DFT results

Q: What does ωB97X-D3(BJ) give for the W(CH3)2F4···Al(CH3)2F product complex formed by gas-phase ligand exchange between W(CH3)F5 and Al(CH3)3 (in the singlet electronic state)?
A: The entropy relative to the separated reactants at 298 K and 1 bar is -212.0 J/(mol K), the F···Al separation in the additional bonding contact between the reactants is 1.82 Å, the Mayer bond order of the additional F–Al bond between the two reactants is 0.57 and the sum of Hirshfeld atomic charges Σq over the fragment from reactant 1 is -0.07 e.